Simulation summary

Crystal; Symmetry; System; Method; Remark; ω_max(Γ) [cm^-1]
In3AlP4; R3m, #160; +0.75% [11-20]/[0001] shear strain; DFT (r2SCAN); without LO-TO splitting; 437
Sc2GaP; Cmcm, #63; -; PET-OMat-S (machine-learned potential); without LO-TO splitting; 355